Computed values

r2SCAN+D4 run on SO₃Cl₅P [P1, triclinic], element: Cl finished: Cl EFG Vzz = 67.37 10²¹ V/m², EFG asymmetry parameter η at Cl = 0.01, ³⁵Cl quadrupolar coupling constant CQ = 133.08 MHz, ³⁵Cl NQR frequency = 66.54 MHz